First-principles data

Q: What does PBEsol ΔSCF on r2SCAN geometries give for a substitutional Sb impurity at the Ga site (SbGa) in monoclinic InGaZnO4 (space group P2/m) (Ga and Zn ordered in rows, charge +2, atom: O with 1 Ga at 1.95 Å, 1 Sb at 2.05 Å and 2 Zn at 2.10 Å, 2.1 Å from the defect) (remark: such values missed their lab check)?
A: The O 1s binding energy shift with respect to the corresponding site in the pristine bulk is 1.63 eV and the O 1s XPS chemical shift vs. the mean of all oxygen sites in the defect-free crystal is 1.73 eV.

Task: estimate the HSE06 ΔSCF on r2SCAN+rVV10 geometries result for an O atom (in C9H21HfO3; bonded to C and Hf; accepting an H bond from O; one of 3 alike) of the adsorbed product of the step O-H* + Hf(OiPr)4 → O-Hf(OiPr)3* + iPrOH on α-cristobalite SiO2 (101) with silanol number αOH = 4.9 nm⁻² (single silanols) (coverage = 0.61/nm2) (remark: not checked against measurements; the product may have lower forms).
Answer: core-level O 1s binding-energy shift (relative to O bonded to C and Hf in gaseous Hf(OiPr)4) 0.27 eV